formula, symmetry, case, method, remark, result
amorphous La2Si2O7, -, "reaction La-O + CH3OH → La-OCH3 + H-O of one molecule with one La-O bond, at one 2.36 Å bond picked for a low transition state, with the attacked La bonded to 6 O, and the leaving O to 1 Si and 2 La at angles of 101° and 165° to the bond, at the transition state", r2SCAN+rVV10, a learned potential made the glass; other bonds change too, "imaginary wavenumber ν̃‡ with the spectator glass atoms fixed 77 cm-1; internuclear distance r between the attacked lanthanum and the leaving oxygen 2.81 angstrom; La···O separation of the attacked centre and the guest molecule's O 2.43 angstrom; O–H distance (O from the molecule, H the transferred atom) 1.10 angstrom; distance of the transferred hydrogen atom from the leaving oxygen atom 1.35 angstrom"
"hydroxylated bixbyite In2O3(111), with 3.4 bridging OH per nm²", -, "reaction O-H* + SiH2Cl2 → O-SiH2Cl* + HCl (first ligand exchange), 1.78 nm² cell", rev-vdW-DF2//r2SCAN+rVV10, r2SCAN+rVV10 missed its lab check on barriers; a higher saddle may lie on the way; the saddle covers only part of the step, E_a (from the adsorbed state) 0.86 eV; E(TS) − E(separated reactants) -0.56 eV
Sb-doped anatase TiO2 (I41/amd) with 3.12% of the Ti sites substituted (9.1×10²⁰ cm⁻³), -, "periodic array of neutral dopants, at the undoped r2SCAN lattice, no spin-orbit coupling", LAK on r2SCAN geometries, the same calculation in HSE06 missed its lab check, "free-carrier optical mass for light polarised along c (rigid-band host, equal electron concentration) 6.08 mₑ; conductivity effective mass perpendicular to c (pristine host, rigid-band model, same electron density) 0.635 mₑ"
"hydroxylated wurtzite ZnO(0001), with 5.6 bridging OH per nm²", -, "Si atom (in SiH3; bonded to 3 H, and to O of the surface) of reacted SiH4 (split into SiH3 (on O) and H (on Zn)), coverage 0.92 per nm²", PBEsol ΔSCF on r2SCAN+rVV10 geometries, "its lab check passed, but had no case like this; the slab has an unscreened polarization field; the slab's own field lowers the top's lines by roughly 0.2 eV against the substrate's; other products may be lower", "Si 2p3/2 binding energy (referenced to the vacuum level of the adsorbate-free surface, calibrated to one measured line) 103.86 eV"
Zn2SnO4 (P4122) with H on 1.56% of the O sites (7.7×10²⁰ cm⁻³), -, "periodic array of neutral dopants, site beside 3 Zn and 1 Sn, at the undoped r2SCAN lattice, site symmetry 1, no spin-orbit coupling", LAK on r2SCAN geometries, the same calculation in HSE06 missed its lab check; the Fermi level is uncertain, Fermi energy E_F above the valence-band maximum (VBM) 3.194 eV; shift of the absorption edge to higher energy 0.924 eV
4H-SiC, P6_3mc, "fluorine interstitial paired with a vacancy on the silicon sublattice, 4H polytype, charge -3, Cs symmetry, local vibrational mode: the only one, mainly a stretch of C-F", HSE06 at r2SCAN's lattice, may lie within the host's longitudinal optical band, ν_harm 1072 cm-1
α-quartz SiO2, P3_221, "potassium interstitial paired with substitutional aluminum on the silicon site, charge +1, spin 1/2, about C1 symmetry, nucleus: Si with 4 O at 1.60 to 1.63 Å, 3.47 Å from the atom with the most spin", HSE06 hybrid DFT, "HSE06, which gave the structure, may spread the hole too far", site spin magnetisation (Voronoi-cell integration) -0.001 electrons; atomic s spin population ρ_s (PAW sphere) -0.002 electrons; p-projected spin magnetization within the atom's PAW sphere -0.003 electrons; N_d↑ − N_d↓ in the atom's PAW sphere 0.001 electrons
CH3CH2I* dissociation to C2H5* + I* on F/Mo(110) with 10.7 F atoms/nm², -, 1.12 nm² cell, rev-vdW-DF2, "not checked against measurements; the layer rearranges into a higher form than its reference, and a lower one may exist; the layer has a lower arrangement that the search missed", ΔE_r (each adsorbed species calculated separately) -1.63 eV
the second intermediate in the aqueous cleavage of the Si-Si bond of SiF3-SiH2CH3 (a cluster model of carbon-doped silicon) by OH⁻, -, "3 further explicit waters, etchant at 1 mol/L, associative path; at this point: with the bond broken and a new group on the center", ωB97M-V/SMD//B3LYP-D4, -, IAO charge on the central Si atom 2.11 e; partial charge on the leaving silicon from intrinsic atomic orbital analysis -0.01 e; Si-O Wiberg bond order (new bond) 0.90
"La2O3(0001) (hexagonal, hydroxylated, 10.0 OH/nm²)", -, "C atom (in CH3AlCl; bonded to 3 H and Al) of the adsorbed product of the step O-H* + AlMe2Cl → O-AlMeCl* + CH4, coverage 0.83 per nm²", HSE06 ΔSCF on r2SCAN+rVV10 geometries, "its lab check passed, but had no case like this; one of several forms of this termination; the surface is metastable, as it has a lower form; the product may have lower forms; a little less sure, as it converged slowly", "C 1s binding energy (referenced to the vacuum level of the adsorbate-free surface, calibrated to one measured line) 287.59 eV"
bare InAs(001)-β2(2×4), -, "reaction Zn(C2H5)2(g) → ZnC2H5* + C2H5* (dissociative adsorption) at the two atoms of one dimer (bare As and bare As), the dimer is a top one, 2.96 nm² cell", rev-vdW-DF2//r2SCAN+rVV10, not checked against measurements, "adsorption energy prior to reaction, negative for binding -0.57 eV; energy change on going from the separated reactants to the product -1.16 eV"
amorphous In-Ga oxide (In:Ga = 1:1), -, "Ga atom (bonded to 5 O; 3.82 Å from the defect) at an O vacancy with one H 3.7 Å away (charge -1; as H on metal; the missing O was bonded to 1 In and 2 Ga; the metals nearest to the vacant site are In at 1.5 Å, In at 2.0 Å, In at 2.4 Å, In at 3.3 Å and Ga at 3.3 Å)", r2SCAN meta-GGA, "not checked against measurements; a learned potential made the glass; it may ionize in a larger cell; metals trap two of the electrons, and in HSE06 such forms are almost never as stable as charge +1; without the cell's charged background, about 0.2 eV higher per unit of positive charge; with the core hole its sign may differ", "initial-state ΔBE(Ga 1s) vs. the Ga mean in the defect-free film 0.46 eV; Ga 1s BE shift (initial state only, same atom, defective minus pristine) 0.03 eV"
fluorine incorporated in place of oxygen in an amorphous Ga-Zn-O network (Ga-to-Zn ratio of 1 to 1), -, "at an O site originally bonded to Ga at 1.85 Å, Ga at 1.89 Å, Zn at 2.12 Å, Zn at 2.25 Å", HISS, a learned potential made the glass; not checked against measurements; one site in one model, (+/−) transition level below the conduction band 0.09 eV
rutile TiO2, P4_2/mnm, "substitutional gold on the titanium site, net spin 0 μB at charge +1 and 1 μB at charge 0", DD-r2SCAN, "one charge is never the lowest (negative U); depends on the cell's size; the host also self-traps holes; a lower state was found; such barriers missed their lab check, and real ones can be far lower", "classical thermal barrier for hole capture from the 1D configuration-coordinate model, starting charge state 0 0.16 eV; E_b (Marcus), hole capture, q = 0 0.13 eV"
gas-phase reaction Mo(OH)3F3 + H2O → Mo(OH)4F2 + HF, -, -, PBE0-D3(BJ)//ωB97X-D3(BJ), the same calculation in ωB97M-V missed its lab check on activation energies, "Δ‡H at 298 K (singlet PES, referenced to separated reactants) 40.5 kJ/mol"
single Mo adatom at a close-packed step on vicinal V(110), -, -, RPBE, "the same calculation in r2SCAN+rVV10 missed its lab check on barriers; the adatom is metastable, as it's lower once it enters or rearranges the surface", "activation energy for adatom hopping on the upper terrace 0.225 eV; migration barrier along the step bottom, by hopping 0.249 eV; E_hop for descent over the step (from the upper edge) 1.479 eV; ΔE_ES for the hopping mechanism, E_TS(descent) − E_TS(terrace) 1.308 eV; descent saddle-point energy for the exchange mechanism, relative to the upper-edge adsorption site 0.094 eV; Ehrlich-Schwoebel (ES) barrier, exchange mechanism, as descent saddle minus terrace saddle -0.078 eV"